DFT results

Si2GeSn (P3m1), -2% biaxial strain in the (10-10) plane by PET-OMat-S (machine-learned potential) => strain energy per atom 8.472 meV/atom, average in-plane normal stress (+ tensile, − compressive) -2.750 GPa
Ge1 N2 Zn1 (I4̄2d), (001) in-plane biaxial strain of +0.5% by DFT-r2SCAN => strain energy per atom 0.383 meV/atom, average in-plane normal stress (+ tensile, − compressive) 1.188 GPa
delta-Al₃Ni₂, uniaxial strain ε = -2% along [112̄0] by MACE-MPA-0 (machine-learned potential) => strain energy per atom 3.654 meV/atom, axial stress under uniaxial loading (tensile positive) -4.185 GPa
As3 In4 N1 (Cm) by r2SCAN+D4 => volume 24 Å³ per atom
Ge7 Pb1 Si1 Sn1 (Cm) by DFT-HSE06 => volume 25 Å³ per atom
Ag1 Cu2 Sn1 (Ama2) by DFT-PBEsol => Debye characteristic temperature from elastic data 255.7 K
Al4 S3 Se1 (Cm) by r2SCAN+D3(BJ) (remark: doubtful) => effective mass of electrons 0.46 m0
Ba4 Ge3 O10 (I4/mmm), uniaxial strain ε = +0.75% along [110] by LC-ωPBE => computed direct gap Eg,dir 7.642 eV, strain energy per atom 0.634 meV/atom, axial stress under uniaxial loading (tensile positive) 2.089 GPa
γ-InSe (R3m) by r2SCAN+D3(BJ) => computed direct gap Eg,dir 0.831 eV; vs experiment: smallest direct gap = 1.35 eV (rhombohedral)
Ge1 Si5 Sn2 (P3m1), (0001) in-plane biaxial strain of -1.6% by OFR2 => volume 23 Å³ per atom
Hg1 Na2 S1 Se3 Sn1 (P1) by DFT-PBEsol => ρ 4.483 g/cm3, nearest-neighbor distance averaged over all atoms 2.562 Å, lattice parameter along the a axis 6.622 Å, unit cell dimension b 6.688 Å, lattice parameter c 7.032 Å, Se–neighbour distance averaged over the 4 closest atoms 2.741 Å
As1 Ga4 P2 Sb1 (P4̄2m) by DFT-PBEsol => B0 71 GPa